Calculated properties

* Mg₂In₇ in P-31m, no. 162, (0001) facet, d_slab = 14.6 Å: BEEF-vdW (remark: doubtful: the k-mesh, or the interpolation on it, may be too coarse) electronic DOS in a window of about ±0.2 eV centered on the Fermi energy 0.435 states/eV per atom
* NaPbIrH₆ in F-43m, no. 216, (110) facet, d_slab = 5.2 Å: HSE surface energy γ 0.18 J/m^2
* Rb₄IrO₄ in I4/m, no. 87, (100) facet, d_slab = 8.2 Å: r²SCAN (remark: not the ground state) net spin moment 0.33 Bohr magnetons per atom
* Sc₄Pt₂PdAg in R-3m, no. 166, neutral Ag vacancy (V_Ag), 32 atoms per supercell, pure elements as reference: GGA-PBEsol defect formation enthalpy ΔH_f 0.64 eV
* Ta₂WMo₈ in C2/m, no. 12, (001) facet, d_slab = 20.5 Å: SG4 E_vac − E_F 3.69 eV
* Ba₂In₃Ga₄Sn in C222, no. 21, substitutional Zn on the Ga site (Zn_Ga) (site 2 of 3), 1 out of 12: r²SCAN electronic DOS in a window of about ±0.4 eV centered on the Fermi energy 0.289 states/eV per atom
* V₅W₄Ru, (101) surface slab, parent-cubic {510} orientation, thickness of about 9 Å, with replacement of the outermost vanadium by tantalum: r²SCAN E_vac − E_F 3.85 eV
* Sc₃SnN₂ in P6₃/mmc, no. 194, neutral Sc-on-Sn antisite (Sc_Sn), cell size N_atoms = 36: DFT-LDA electronic DOS in a window of about ±0.4 eV centered on the Fermi energy 0.412 states/eV per atom
* Rb₂NiH₄ in I4/mmm, no. 139, (100) facet, d_slab = 14.6 Å: GAM VBM depth below vacuum 3.22 eV
* TiMo₂Al₈ in Cm, no. 8, substitutional Cr on the Mo site (Cr_Mo) (next to 12 Al), 1 out of 10: GGA-PBEsol electronic DOS in a window of about ±0.4 eV centered on the Fermi energy 0.477 states/eV per atom
* Co2C in Pnnm: r2SCAN+SOC electronic DOS in a window of about ±0.4 eV centered on the Fermi energy 0.990 states/eV per atom
* BiAs₂S₄ in P1, no. 1: PBEsol+D3(BJ) calculated largest energy gap near the Fermi level 1.256 eV, calculated E_LUMO − E_HOMO 1.256 eV
* In2Al3P5 in C2, (100) surface, 8.9 Å film: MACE-MPA-0 (machine-learned potential) surface energy γ 0.94 J/m^2
* YNiGe₂ in Cmcm, no. 63, (100) facet, d_slab = 8.1 Å: GGA-PBEsol surface energy γ 1.42 J/m^2
* Fe₄ZnGa in C2/m, no. 12, (110) facet, d_slab = 10.5 Å: GGA-PBEsol electronic DOS in a window of about ±0.2 eV centered on the Fermi energy 0.763 states/eV per atom, degree of spin polarisation around E_F -32.21 %
* Nb4Mo, (110) film, about 10 Å thick ({310} on the underlying cubic axes): HSE calculated band gap E_g 0.00 eV